An iron substitutional on bismuth in cubic Bi3ScBa4O12 [Im-3m, cubic] (1 in 6) was studied in HSE06, where its substitution energy E_sub equals -2.5 eV.

Within optB86b-vdW, orthorhombic ordered Sn0.6Si0.4 [Imma, orthorhombic] (remark: doubtful: it includes the strain energy of another functional's geometry) is found to have a ΔEf of 0.2 eV atom⁻¹.

ScPdCu4 [F-43m] was studied in r2SCAN, where its ΔEf equals -0.4 eV atom⁻¹.

orthorhombic Cu4AuPd5 [Amm2, orthorhombic] was studied in EAM (force field) (remark: doubtful: it relaxed to a cell whose proportions differ from the given one's by over 8%), where its polycrystalline shear wave velocity equals 1.888 km s⁻¹ and its elastic-constant Debye temperature TD equals 263.5 K.

Within PBEsol, a neutral vacant phosphorus site (next to 4 Ga) in trigonal ordered Ga3.5Al0.5N3P [P3m1, trigonal] (48-atom cell) is found to have a density of electronic states g(E) within roughly 0.4 eV on either side of the Fermi level of 0.089 states/eV per atom.

A sodium substitutional on tin in Cr3Si-type SnMo3 (1 in 8) was studied in r2SCAN, where its substitution energy E_sub equals 3.1 eV.

Within mBJ, orthorhombic magnesium germanium diphosphide [Fdd2, orthorhombic] is found to have a strong-absorption edge at α = 10 × 10⁴ cm⁻¹ of 2.923 eV, a reflectance at 589 nm of 25.69 %, an index of refraction at 589 nm of 3.056, an Im(ñ) at 589 nm of 0.000, an index of refraction at 193 nm of 1.870 and an Im(ñ) at 193 nm of 2.340.

C substituting for N (6-fold site) in ZnHfN2 [P3m1] (1 in 18) was studied in r2SCAN (remark: doubtful: the moment doesn't fit the electron count, so bands are partly filled on this k-mesh), where its net spin magnetic moment per cell equals 0.852 Bohr magnetons and its max. atomic spin moment ms equals 0.226 Bohr magnetons.

Within r2SCAN, orthorhombic ordered Re3Fe3Al0.5Ga1.5 [Fmm2, orthorhombic] is found to have a density of electronic states g(E) within roughly 0.4 eV on either side of the Fermi level of 0.662 states/eV per atom, a spin polarization around the Fermi energy of -8.53 % and a max. atomic spin moment ms of 2.868 Bohr magnetons.

Within OFR2, orthorhombic InAu3 (001) [Pmmn, orthorhombic] (15.4 Å film) is found to have a computed E_gap of 0.0 eV.

The (100) surface of Nb5Au [Cmmm] (9.2 Å film) was studied in LDA, where its density of electronic states g(E) within roughly 0.2 eV on either side of the Fermi level equals 1.178 states/eV per atom.

tetragonal Ni6CoTi [P4/mmm, tetragonal] was studied in r2SCAN, where its density of electronic states g(E) within roughly 0.4 eV on either side of the Fermi level equals 0.819 states/eV per atom, its spin polarization around the Fermi energy equals -67.50 % and its max. atomic spin moment ms equals 2.166 Bohr magnetons.

A neutral Ga vacancy in CrRh6Ga [P4/mmm] (32-atom cell) was studied in PBEsol, where its density of electronic states g(E) within roughly 0.4 eV on either side of the Fermi level equals 1.051 states/eV per atom, its spin polarization around the Fermi energy equals 9.64 %, its net spin magnetic moment per cell equals 2.733 Bohr magnetons and its max. atomic spin moment ms equals 1.205 Bohr magnetons.

rhombohedral Ag2CaLi2As2 (10-11) [R-3m, rhombohedral] (7.5 Å film) was studied in HSE06, where its E_vac − E_CBM equals 2.9 eV.

Within HSE06, monoclinic CdAuKS2 (010) [P2/c, monoclinic] (16.0 Å film) is found to have a computed lowest direct bandgap of 3.197 eV.

A sheet of GeBiSbTe4 [C2/m] (2 layers) was studied in LDA, where its effective mass of electrons equals 0.09 m₀.

Within r2SCAN, LaPd5Ge2 [C2/m] is found to have a density of electronic states g(E) within roughly 0.4 eV on either side of the Fermi level of 0.466 states/eV per atom.

Within r2SCAN, tetragonal Ir4Sc2Mg2B (101) [I4/mmm, tetragonal] (9.4 Å film) is found to have a computed E_gap of 0.0 eV.

A neutral vacant calcium site in monoclinic GaCaI3 [C2/m, monoclinic] (30-atom cell, from the pure elements) was studied in MACE-MPA-0 (machine-learned potential), where its formation enthalpy equals 4.5 eV.

tetragonal Zr4H3F [I-42m, tetragonal] was studied in r2SCAN, where its ΔEf equals -0.9 eV atom⁻¹.

The (100) surface of RbLiZnO2 [I-4m2] (7.0 Å film) was studied in r2SCAN+D3(BJ), where its E_vac − E_CBM equals 2.2 eV.

Within LDA, inverse Heusler CoMn2Si is found to have a magnetic moment of 0.7 μ_B/atom.

tetragonal ordered Mg0.5Zn0.5O (100) [P4/nmm, tetragonal] (9.0 Å film) was studied in r2SCAN, where its ionisation energy equals 4.8 eV.

rhombohedral ordered ZnSe0.5Te0.375S0.125 [R3m, rhombohedral] was studied in SevenNet-0+D3(BJ) (machine-learned potential), where its GH equals 15.72 GPa, its Young's modulus E in the Hill approximation equals 43.33 GPa, its second-order elastic constant C11 equals 86.01 GPa, its second-order elastic constant C12 equals 49.46 GPa, its second-order elastic constant C13 equals 43.11 GPa and its second-order elastic constant C33 equals 90.03 GPa.